At the WC level, Au_Co (10-fold site) in Co2 Ge2 Ni1 in Pmma, #51 (substituted fraction x = 1/12) (remark: doubtful: it includes the strain energy of another functional's geometry) shows a substitution energy of 1.61 eV.
At the r2SCAN level, Hf substituting for Ti in Ti2FePd9 in P4/mmm (1 in 8) shows a substitution energy of -0.82 eV.
At the r2SCAN level, Pb_Nb (5-fold site) in tetragonal Nb4N3 (substituted fraction x = 1/20) shows a substitution energy of 5.57 eV.
According to optB88-vdW, Sc substituting for Al in Co2AlSi2 in P-3m1 (1 in 9) (remark: doubtful: it includes the strain energy of another functional's geometry) has a substitution energy of 0.26 eV.
At the HSE06+D3(BJ) level, Te_Se (site 2 of 2) in In1 Sb1 Se1 in Cm, #8 (substituted fraction x = 1/12) (remark: doubtful: it includes the strain energy of another functional's geometry) shows a substitution energy of 0.53 eV.
According to r2SCAN+rVV10, Bi_Ge (site 2 of 3) in Ge3 Sb2 Se1 Te5 in P1, #1 (substituted fraction x = 1/9) (remark: doubtful) has a substitution energy of -0.10 eV.
According to r2SCAN+D3(BJ), Sc substituting for Ti in TiSe2O6 in R3 (1 in 4) has a substitution energy of 0.69 eV.
At the optB88-vdW level, Te substituting for O (2-fold site) in In2Ge2O7 in Fd-3m (1 in 28) (remark: doubtful: it includes the strain energy of another functional's geometry) shows a substitution energy of 7.55 eV.